1. Sn2Cu2Sm (space group #129): r2SCAN formation enthalpy -0.43 eV per atom
2. Pt5Pd7 (space group #12): r2SCAN formation enthalpy 0.02 eV per atom
3. Zn3PtMg (space group #63): r2SCAN formation enthalpy -0.36 eV per atom
4. Fe16Sr16O43 (space group #2): r²SCAN+U formation enthalpy -2.31 eV per atom
5. C10H16CdN6NiO2 (space group #15): r²SCAN+rVV10 formation enthalpy -0.15 eV per atom
6. CuIr3Ba2Sb4 (space group #115): r2SCAN formation enthalpy -0.57 eV per atom
7. AuNa2F6 (space group #14): r2SCAN formation enthalpy -1.97 eV per atom
8. Bi2Dy4S9 (space group #62): r2SCAN formation enthalpy -1.70 eV per atom